First-principles data

r2SCAN run on In4S4TeSe (Imm2), +1.5% shear strain between [010] and [001] finished: wavenumber of the lowest-lying optical phonon at the Brillouin zone centre (negative if imaginary) = 35.62 cm^-1, mean electronic dielectric constant ε∞ = 4.967, mean long-wavelength refractive index = 2.229
r2SCAN run on MgCd3Te4 (P-43m) finished: largest normal-mode wavenumber at the simulation cell's Brillouin-zone center = 244.3 cm^-1, CdTe–MgTe mixing energy (F4̄3m endmembers as reference) = 1.794 meV per atom
r2SCAN run on Cd₂MgHg₂ZnS₆ (Cm, monoclinic) finished: a-axis length = 15.13 Å, b lattice parameter = 4.078 Å, cell length c = 9.709 Å, crystal density = 5.220 g/cm³, average nearest-neighbor distance ⟨dNN⟩ = 2.454 Å, interaxial angle β in the conventional cell = 105.3 °
LAK run on BaSb₂O₆ (P4/mmm, tetragonal) (remark: doubtful: it includes the strain energy of another functional's geometry) finished: formation energy = -1.98 eV per atom
PBEsol run on hexagonal Ga₂S₃, +1% biaxial strain in the (0001) plane finished: static dielectric constant = 10.3 [expt.: unstrained Ga2S3 (γ, F-43m): static permittivity = 7.5 (298 K, infrared reflectivity)]
optPBE-vdW run on Hf₂V₃Co (R3̄m, rhombohedral), -1% uniaxial strain along [11-20] finished: mean atomic volume = 15.6 A^3/atom
SevenNet-l3i5 (machine-learned potential) run on YRhPO (P4/nmm, tetragonal) finished: wavenumber of the lowest-lying optical phonon at the Brillouin zone centre (negative if imaginary) = -71.27 cm^-1
MACE-MPA-0 (machine-learned potential) run on TiMo₂Cr (P4/mmm, tetragonal) finished: G_VRH = 74.25 GPa, Young's modulus (Voigt–Reuss–Hill average) = 201.5 GPa, second-order elastic constant C11 = 372.4 GPa, second-order elastic constant C12 = 152.9 GPa, second-order elastic constant C13 = 166.5 GPa, second-order elastic constant C33 = 400.7 GPa
PBEsol run on TiW (P2₁/m, monoclinic) finished: electron-phonon coupling constant λ = 0.586, mean free path of electrons at room temperature = 3.770 nm
PBEsol run on CdSn₃Se₄ (P4/mmm, tetragonal), +4.5% shear strain between [100] and [001] finished: wavenumber of the lowest-lying optical phonon at the Brillouin zone centre (negative if imaginary) = 20.97 cm^-1
LDA run on CdGa₂SnAs₄ (I4̄2m, tetragonal) finished: wavenumber of the lowest-lying optical phonon at the Brillouin zone centre (negative if imaginary) = 58.24 cm^-1
r2SCAN run on Ba2SnPbO6 (C2/m), +2% uniaxial strain along [100] finished: strain energy = 3.544 meV per atom, σ (uniaxial, tension positive) = 3.767 GPa